crystal; symmetry; system; theory; mobility of holes at 600 K by AMSET [cm²/(V s)]; Seebeck coefficient with 10¹⁹ holes per cm³ at 600 K by AMSET [μV/K]; peak power factor with holes at 600 K by AMSET [μW/(cm K²)]
monoclinic Ag1 Cu1 P4; No. 4; temperature: 600, carriers: holes, doping: 19; AMSET, without screening, in r²SCAN with spin-orbit coupling; 132; 484; 89.9